First-principles data

With PET-OMat-S (machine-learned potential), we obtain for Hf₄GaS₈ in F4̄3m a K0 of 40 GPa. With rev-vdW-DF2, we obtain for SbSeBr in P6₃mc (in the unit cell of SbSeCl) a K0 of 39 GPa. With PET-OMat-S (machine-learned potential), we obtain for V₂Nb₂O₇ in C2/m a K0 of 93 GPa. With MEAM (force field), we obtain for MoPt₃ in Pmmm a K0 of 282 GPa. With MACE-MPA-0 (machine-learned potential), we obtain for Cd2Zn5S7 in R3m a K0 of 63 GPa. Calculations on ScTi₃N₄ in P6₃/mmc with MACE-MPA-0 (machine-learned potential) yield a K0 of 240 GPa. Calculations on Co₅Al₄Sn in P4/mmm with PET-OMat-S (machine-learned potential) yield a K0 of 162 GPa. With r2SCAN meta-GGA, we obtain for Fe₆C₃N₂ in R3̄m (remark: doubtful: a missing or small moment may come from starting with too little spin, or none) a K0 of 252 GPa. With r2SCAN meta-GGA, we obtain for BaPbHgO₂I₂ in Cm a K0 of 29 GPa. With MACE-MPA-0+D3(BJ) (machine-learned potential), we obtain for InSiS₃ in P3̄1m a K0 of 33 GPa. Calculations on Sr₂NiCuP₂ in P6̄m2 with PET-OMat-S (machine-learned potential) yield a K0 of 69 GPa. Calculations on Mo₂VN in P6₃/mmc with SevenNet-0 (machine-learned potential) yield a K0 of 317 GPa. With rigid-ion Morse (force field), we obtain for Mg8TiSi3O16 in Pm a K0 of 117 GPa. With r2SCAN+D3(BJ), we obtain for WTaS₄ in P6̄m2 a K0 of 61 GPa. With r2SCAN meta-GGA, we obtain for AgSbTe₂ in Cmmm (in the unit cell of AuSbTe₂) a K0 of 65 GPa. As measured, unstrained AgSbTe2 (Fm-3m) has a bulk modulus of 45 GPa. With PET-OMat-S+D3(BJ) (machine-learned potential), we obtain for Tl₂TeS₄ in C2/m a K0 of 19 GPa. With SevenNet-l3i5 (machine-learned potential), we obtain for CsCaBi in P4/nmm (under 3 GPa) a K0 of 27 GPa. With PET-OMAD-S (machine-learned potential), we obtain for Zr₂Nb₂CN in P3m1 a K0 of 163 GPa. Calculations on Sr3Tl in P4/mmm (on the lattice of Sr3Al) with r2SCAN meta-GGA yield a K0 of 21 GPa. Calculations on Mo4IrRhAl6 in P-3m1 with PET-OMAD-S (machine-learned potential) yield a K0 of 198 GPa. Calculations on Au₄Cu₃Hg in I4/mmm with r2SCAN meta-GGA yield a K0 of 140 GPa. With PET-OMat-S (machine-learned potential), we obtain for Sr2Ca3Ir2 in C2/m a K0 of 33 GPa. Calculations on FePtNi2 in P4/mmm with EAM (force field) yield a K0 of 192 GPa. With DFT (PBEsol), we obtain for Y3Co3Sn in Cmcm a K0 of 96 GPa.